{"formula": "Si(111), with one F on each top Si atom", "case": "etch step (*Si)SiF3 + Br(g) → *Si• + SiBrF3(g) (Br• breaking the last Si-Si back bond; once the site has reacted with 2 F2), 1.15 nm² cell", "xc": "r²SCAN+rVV10", "remark": "not checked against measurements; an adsorbed atom starts beneath the surface", "desorption energy of the gaseous product [eV]": 0.41}
{"formula": "a-SiO₂ with 4.1 OH/nm²", "case": "etch step (*O)2SiF2 + HF(g) + NH3(g) → (*O)SiF3 + *OH + NH3(g) (HF breaking the Si-O back bond, with NH3 as the proton's relay), Si site with initial d(Si–F) = 1.58, 1.58 Å and d(Si–O) = 1.59, 1.61 Å, 1.45 nm² supercell", "xc": "ωB97M-V//r²SCAN+rVV10 with a CCSD(T) cluster correction", "remark": "not checked against measurements; a better way to the gas may need less; one patch of a glass that a learned potential made; one site of one small amorphous model; the product is barely a minimum; the reference surface relaxed to a lower form; the surface is metastable, as it has a lower form", "desorption energy of the gaseous product [eV]": 0.73}
{"formula": "hydroxylated α-Al₂O₃(0001) (5.1 terminal OH nm⁻², 5.1 bridging OH nm⁻²)", "case": "reaction O-H* + GaMe3 → O-GaMe2* + CH4 (first ligand exchange), slab area 1.37 nm² per cell", "xc": "HSE06-D3(BJ)//r²SCAN+rVV10", "remark": "not checked against measurements; includes a rearrangement after desorption", "desorption energy of the gaseous product [eV]": 0.00}
{"formula": "(100) surface of Si₀.₅Ge₀.₅ in the 2×1 reconstruction with one F at each end of every dimer", "case": "etch step (*Si)SiF3 + *Ge-F → *Si-*Ge + SiF4(g), where the two that stay were already bonded before the step (SiF4 leaving, with a neighbour's F; once the site has reacted with 2 F2), on the Si atom starting with three Si–F bonds (1.56, 1.58, 1.60 Å) and one Si–Si bond (2.33 Å), rupture of the 2.33 Å bond, 1.22 nm² per cell", "xc": "HSE06-D3(BJ)//r²SCAN+rVV10", "remark": "r2SCAN+rVV10 missed its lab check on desorption; includes a rearrangement after desorption; may include the relief of strain in an etched pit; one random arrangement of the alloy", "desorption energy of the gaseous product [eV]": -0.09}
{"formula": "(0001) face of β-Si₃N₄ bearing 6.0 NH₂ and 6.0 NH per 100 Å²", "case": "reaction N-H* + TiCp(NMe2)3 → N-Ti(C5H5)(NMe2)2* + HNMe2 (first ligand exchange), slab area 1.50 nm² per cell", "xc": "HSE06-D3(BJ)//r²SCAN+rVV10", "remark": "not checked against measurements; includes a rearrangement after desorption", "desorption energy of the gaseous product [eV]": -0.75}